First-principles data

| formula | space group | case | functional | remark | result |
|---|---|---|---|---|---|
| melt-quenched amorphous InGaZnO4 (quench rate 270 K/ps) | - | O atom (bonded to 1 In, 1 Ga and 1 Zn; to 2 In and 1 Ga without the defect; 2.22 Å from the defect) at an O vacancy holding one H (charge +1; as H on metal; the missing O was bonded to 1 In and 3 Zn; nearest metals Zn at 1.9 Å, Zn at 2.3 Å, In at 2.6 Å, Zn at 2.9 Å and Ga at 3.2 Å) | LAK on r²SCAN geometries | such values missed their lab check; a learned potential made the glass; includes a lasting rearrangement of the glass | quadrupole coupling C_Q of ¹⁷O 3.60 MHz |
| clean monoclinic ZrO2(-111) slab | - | C atom (bonded to 3 F and C; one of 2 alike) of intact adsorbed hexafluoroacetylacetone (enol), θ = 0.75 nm⁻² | PBEsol ΔSCF on r²SCAN+rVV10 geometries | not checked against measurements; at best metastable, as a reacted form is lower | core-level C 1s binding-energy shift (relative to C bonded to 3 F and C in gaseous Hhfac, 1.34, 1.34, 1.34 and 1.52 Å from its heavy neighbours) -1.80 eV |
| Y- and F-doped o-ZrO2 (Pca2₁), Y on 12.5% of cation sites and F on 6.25% of anion sites | - | fully relaxed, one Zr28Y4O60F4 special quasirandom structure (SQS), single-domain, x_1 along the long axis and x_3 along P, with P referenced to fluorite | r²SCAN+rVV10 | - | clamped-ion piezoelectric constant e33 0.57 C/m²; internal-strain part of the piezoelectric constant e33 -1.94 C/m²; clamped-ion elastic constant C33 402 GPa |
| substitutional Mg at the Co site 0.7 Å below the Si-terminated CoSi2(111) surface | - | Mg displaced from the lattice site after relaxation | rev-vdW-DF2 | - | height of Mg above the clean surface's top atoms 1.28 Å; displacement of Mg from the lattice site 1.96 Å; distance from Mg to the nearest Si 2.62 Å; Bader charge of Mg 1.22 e; largest displacement of a host atom 0.13 Å |
| substoichiometric polar Pca2_1 Hf0.5Zr0.5O2 with uncompensated oxygen vacancies occupying 3.12% of the O sublattice | - | (001) film, equibiaxial strain 0%, one SQS realization, cell contents Hf16Zr16O62 | r²SCAN+rVV10 | - | effective coordination number of Hf 6.7; mean bond length of Hf 2.132 Å; effective coordination number of Zr 6.4; mean bond length of Zr 2.140 Å; effective coordination number of O 3.4; mean bond length of O 2.135 Å |
| removal of NH2 from gaseous Nb(NH2)4 to leave Nb(NH2)3 | - | - | PBE0-D3(BJ)//ωB97X-D3(BJ) | not checked against measurements | bond dissociation energy at 0 K 3.87 eV |
| amorphous mixed oxide of indium, gallium and zinc in the atomic proportions 3:1:2 | - | Zn atom (bonded to 5 O; to 4 O without the defect; 2.15 Å from the defect) at an O vacancy (charge +2; the missing O was bonded to 2 In and 2 Zn; nearest metals Zn at 2.1 Å, In at 2.4 Å, In at 2.5 Å, Zn at 2.5 Å and In at 3.2 Å) | r2SCAN | not checked against measurements; a learned potential made the glass; without the cell's charged background, about 0.2 eV higher per unit of positive charge; with the core hole its sign may differ | initial-state Zn 1s binding-energy shift (relative to its element's mean in the defect-free film) 0.46 eV; initial-state Zn 1s binding-energy shift (relative to the same atom without the defect) 0.31 eV |
| Zr | P63/mmc | slip by 1/3[-12-10] on (10-10), under 2% tensile biaxial strain in the plane | r2SCAN | not checked against measurements | unstable stacking fault energy (relaxed only along the normal) 318 mJ/m²; fraction of the slip at the energy's maximum (relaxed only along the normal) 0.37; greatest restoring stress (relaxed only along the normal) 4.23 GPa |
| the reaction H2* → 2 H* on Rh(111) precovered with 13.9 H per nm² | - | 1.01 nm² cell | rev-vdW-DF2 | this method missed its lab check on clean surfaces' barriers; the saddle is mainly another motion than the bond's breaking | activation barrier from the adsorbed reactant 0.00 eV; reverse activation barrier from the separately adsorbed products 0.75 eV; energy of the transition state relative to the gas-phase reactant -0.19 eV; energy of the transition state less that on the clean surface, both relative to the gas 0.25 eV |
| 2×1-reconstructed Si(100) with both atoms of each dimer terminated by one H apiece | - | inhibitor layer of butylphosphonic acid (bound by BuPO3H2 + H* → PC4H10O3* + H2), slab cell with a surface area of 1.18 nm² | r²SCAN+rVV10 | this method missed its lab check on layers' densities and losses; this layer may not form | reaction energy per added molecule (from 5.1 to 5.9 per nm²) 1.03 eV |
| α-Al2O3 | R-3c | V on Al's site, charge -1, 3 unpaired electrons | PBEsol | - | on-site force constant of V (softest direction) 21.3 eV/Å²; on-site force constant of V (intermediate direction) 24.4 eV/Å²; on-site force constant of V (stiffest direction) 24.4 eV/Å² |
| the second transition state in the aqueous cleavage of the Si-O bond of Si(NH2)(OH)2-OSiH3 (a cluster model of silicon oxynitride) by F⁻ | - | 3 further explicit waters, etchant at 1 mol/L, associative path; at this point: Si-O breaks | B3LYP-D4/C-PCM | - | Si-O distance (bond to the leaving group) 2.526 Å; magnitude of the imaginary frequency 81 cm-1 |
| the aqueous cleavage of the Si-O bond of Si(OH)3-OCH3 (a cluster model of deposited SiO2) by HF | - | 3 further explicit waters, etchant at 1 mol/L, associative path | DLPNO-CCSD(T)/CBS//B3LYP-D4 plus ωB97M-V/SMD solvation | this method missed its lab check; the change with temperature is unreliable | log10 of the Eyring rate per bond in s⁻¹ (80 °C, 1 mol/L of etchant) 0.6 |
| SiO2 on GaN(1-100) | - | O atom (bonded to 1 Si at 1.59 Å and 1 Ga at 1.79 Å with an angle of 121°; 0.7 Å into the amorphous SiO2 from the interface) in a stack | r²SCAN ΔSCF on HSE06 geometries | atoms' shifts narrowly missed their lab check; one small model of the interface | core-level O 1s binding-energy shift (relative to the mean line inside the amorphous SiO2) -1.39 eV |
| gaseous Cr(OH)2⁻ | - | sextet, anion of: dihydroxochromium | PBE0-D3(BJ)//ωB97X-D3(BJ) | - | electronic energy of the quartet relative to the sextet 0.43 eV |
| Σ3 (111) symmetric tilt boundary with [1-10] tilt axis in face-centered cubic copper | - | - | RPBE | the same calculation in r2SCAN missed its lab check; sensitive to the k-points | grain boundary energy 0.019 J/m² |